First-principles data

| Crystal | System | Method | Remark | Result |
|---|---|---|---|---|
| Cl diffusion along the coincidence-site-lattice interface between Rh(111) and β-Si3N4(0001) | 25:3 lattice match, 30° rotation, strains of 2% and 2% in Si3N4 | GGA-PBEsol | the same calculation in r2SCAN missed its lab check; an idealized interface | migration barrier of the pair of substitutional Cl and a vacancy on Rh sites (along [-101]) 3.09 eV; migration barrier of the pair of substitutional Cl and a vacancy on Rh sites (along [1-21]) 3.09 eV; migration barrier of the Cl interstitial or interstitialcy (along [-101]) 3.27 eV; migration barrier of the Cl interstitial or interstitialcy (along [1-21]) 3.27 eV |
| Cl diffusion along the Σ5 (310)[001] symmetric tilt grain boundary in fcc Rh | - | GGA-PBEsol | the same calculation in r2SCAN missed its lab check | migration barrier of the pair of substitutional Cl and a vacancy on Rh sites (along [001]) 1.41 eV; migration barrier of the pair of substitutional Cl and a vacancy on Rh sites (along [1-30]) 1.39 eV; migration barrier of the Cl interstitial or interstitialcy (along [1-30]) 1.14 eV |